{"compound": "Ba3Ti2PbO9", "space_group": "Amm2, #38", "system": "neutral Pb on the Ba site (site 1 of 2), 30-atom cell", "method": "DFT-PBEsol", "average outward movement of the atoms coordinating the defect site [Å]": 0.008, "largest host-atom relaxation distance [Å]": 0.299}
{"compound": "YRu6As4", "space_group": "P-6m2, #187", "system": "substitutional Pb impurity at the As site (9-fold site), 1 in 12", "method": "DFT-r2SCAN", "electronic density of states near the Fermi level (within about 0.4 eV) [states/eV per atom]": 0.557}
{"compound": "Ga7P2As5", "space_group": "I-4m2", "system": "neutral Ga-on-P antisite, 28-atom cell, from the pure elements", "method": "DFT-r2SCAN", "formation energy [eV]": 2.54}
{"compound": "(101)-oriented Hf2IrCo2 surface", "space_group": "P4/mbm, #127", "system": "9.1 Å film", "method": "PET-OMat-S (machine-learned potential)", "surface formation energy [J m⁻²]": 1.97}
{"compound": "(100)-oriented Mg2Zn3S5 surface", "space_group": "I-4m2, #119", "system": "5.8 Å film", "method": "DFT-HSE06", "surface formation energy [J m⁻²]": 0.56}
{"compound": "SrCaAuAg", "space_group": "F-43m, #216", "method": "DFT-PBEsol", "ΔHf [eV per atom]": -0.47}
{"compound": "(11-20)-oriented Ni3Fe surface", "space_group": "R-3m, #166", "system": "3.7 Å film", "method": "HSE12s", "remark": "doubtful: it includes the strain energy of another functional's geometry", "surface formation energy [J m⁻²]": 1.28}
{"compound": "SrAgCuSi2", "space_group": "I-4m2, #119", "system": "substitutional Pt impurity at the Ag site, 1 in 5", "method": "DFT-r2SCAN", "ΔE_sub [eV]": -1.82}
{"compound": "(100)-oriented Sr2Pd4As3 surface", "space_group": "I-4m2, #119", "system": "6.4 Å film", "method": "DFT-PBEsol", "remark": "doubtful", "electronic density of states near the Fermi level (within about 0.2 eV) [states/eV per atom]": 0.497}
{"compound": "HfMoSi", "space_group": "Pnma, #62", "system": "neutral missing Si atom, 24-atom cell", "method": "PBEsol+DMFT", "largest paramagnetic-state d-shell local moment at long times [μ_B]": 0.107, "largest instantaneous d-electron local moment [μ_B]": 1.755}
{"compound": "Nb3Ru", "space_group": "Pm-3n, #223", "system": "substitutional Ta impurity at the Nb site, 1 in 24", "method": "DFT-r2SCAN", "electronic density of states near the Fermi level (within about 0.4 eV) [states/eV per atom]": 0.694}
{"compound": "Ta2Nb2MoP5", "space_group": "P-6m2, #187", "system": "neutral Mo interstitial, 30-atom cell, from the pure elements", "method": "r2SCAN+SOC", "remark": "doubtful: it includes the strain energy of another functional's geometry", "formation energy [eV]": 6.30}
{"compound": "Ba2Lu2O5", "space_group": "P4/mmm, #123", "system": "substitutional Zr impurity at the Lu site, 1 in 8", "method": "ωB97X", "computed ε(lowest unoccupied) − ε(highest occupied) [eV]": 4.777, "total spin moment per cell [μ_B]": 1, "maximum site-projected spin moment [μ_B]": 0.084}
{"compound": "Ti3AlC2", "space_group": "P6_3/mmc, #194", "system": "substitutional Au impurity at the Al site, 1 in 8", "method": "vdW-DF3-opt1", "remark": "doubtful: it includes the strain energy of another functional's geometry", "ΔE_sub [eV]": 0.20}
{"compound": "Mo4Se2STe5", "space_group": "Cm, #8", "method": "rev-vdW-DF2", "remark": "doubtful", "average electron effective mass [m_0]": 0.65}
{"compound": "VCrFeSi", "space_group": "F-43m", "system": "(110) surface, 8.0 Å film", "method": "SevenNet-0 (machine-learned potential)", "surface formation energy [J m⁻²]": 2.05}